Simulation summary

Q: What does r2SCAN meta-GGA give for ZrMo2SiC4 in P3m1 (+1% (10-10) biaxial strain)?
A: The mean density of states in a window of roughly ±0.2 eV centred on E_F is 0.320 states/eV per atom, the energy difference ΔE with respect to the unstrained lattice is 2.274 meV atom⁻¹ and the average in-plane stress (tensile positive) is 2.849 GPa.